According to SevenNet-0 (machine-learned potential), SrSnBr₆ (Fm3̄m) (remark: without LO-TO splitting) has a highest-frequency Γ mode without LO–TO splitting of 183 cm-1.
According to PBEsol, AgCuMgSiSe₄ (I4̄) has a hole effective mass mh* harmonically averaged over directions of 0.281 m0, a Hill shear modulus of 19.04 GPa, a VRH Young's modulus of 51.84 GPa, an elastic stiffness c11 of 80.90 GPa and an elastic stiffness c12 of 57.20 GPa.
At the optB88-vdW level, TiCuGe (P4/nmm) (lattice fixed to that of ZrCuGe) shows a density of states within about 0.2 eV of the Fermi energy of 0.626 states/eV per atom.
At the vdW-DF-cx level, AuSnSb (P3m1) (at 6 GPa) shows a minimum optical phonon frequency ω_min at the Γ point (imaginary modes negative) of 117.7 cm-1.
At the vdW-DF-cx level, Sn2S2SeTe (P3m1) shows a ΔEf of -0.38 eV per atom.
At the rev-vdW-DF2 level, W2MoC2Si (Cm) shows a cell volume per atom of 12.0 A^3/atom.
According to HSE06, Cd₅Hg₂S₆Se (Imm2) has a largest Se–ligand distance in the first coordination shell of 2.652 Å.
According to r²SCAN+D3(BJ)-ATM, Sr₂AlAsO₆ (Fm3̄m) (-1% [111] uniaxial strain) has an ε(0) of 16.2.
According to PBEsol, RuCu2Al (Pmmm) has a ν (Hill average) of 0.321, a longitudinal sound velocity vl (polycrystalline) of 5.870 km s⁻¹, an isotropic aggregate VS of 3.011 km s⁻¹ and an elastic Debye temperature θD of 433.6 K.
At the PBEsol on HSE06 bands + SOC level, zinc-blende MgSe (F4̄3m) shows a direction-averaged μe at 300 K of 313.4 cm²/Vs.
At the LDA level, In₅P₂As₂Sb (R3m) shows a cell volume per atom of 27.7 A^3/atom.
At the HSE06+D3(BJ) level, Zn6Te5S (Cm) (+2% biaxial strain in the (001) plane) shows a cell volume per atom of 26.1 A^3/atom.
According to HSE06+D3, BSe (Fmm2) has a cell volume per atom of 16.6 A^3/atom.
At the PBEsol level, Ir3Ni (R-3m) shows a crystal density of 19.83 g/cm^3, an average nearest-neighbor distance of 2.595 Å, a lattice parameter a of 2.685 Å, a lattice parameter c of 25.56 Å and a ⟨d⟩ from the Ni site to its 12 NNs of 2.625 Å.
At the Stillinger-Weber (force field) level, Cd₂HgZnTe₄ (Cm) shows a cell volume per atom of 32.4 A^3/atom.
According to r2SCAN, MAX-phase V₂GaN has a density of states within about 0.2 eV of the Fermi energy of 0.763 states/eV per atom.
At the SG4 level, Cs4BeSb2 (R-3m) shows a calculated Eg of 1.21 eV.
According to BEEF-vdW, ordered TiS₁.₂₅Se₀.₇₅ (Pm) has a density of states within about 0.4 eV of the Fermi energy of 0.296 states/eV per atom.
According to WC, KBaSb (F4̄3m) has a calculated direct band gap of 1.314 eV.
At the HISS level, Nb₂Zn (I4/mcm) shows a density of states within about 0.2 eV of the Fermi energy of 0.541 states/eV per atom.
According to r2SCAN, TaW₂Ti (Pm) has a density of states within about 0.2 eV of the Fermi energy of 0.969 states/eV per atom, a mean magnitude of the group velocity on the Fermi surface of 4.193 10⁵ m/s, an intraband plasma frequency ωp (isotropic average) of 6.125 eV and a product of resistivity and electron mean free path, averaged over directions of 7.208 10⁻¹⁶ Ω m².
At the DD-r²SCANH level, PGaO₂S (P4mm) shows a calculated direct band gap of 2.320 eV.
According to r2SCAN, vacancy-ordered double perovskite Cs₂PbCl₆ (remark: without LO-TO splitting) has a highest-frequency Γ mode without LO–TO splitting of 268 cm-1.
According to PET-OMAD-S+D3(BJ) (machine-learned potential), Ga₅Al₂PAs₆ (R3m) has a minimum optical phonon frequency ω_min at the Γ point (imaginary modes negative) of 32.37 cm-1.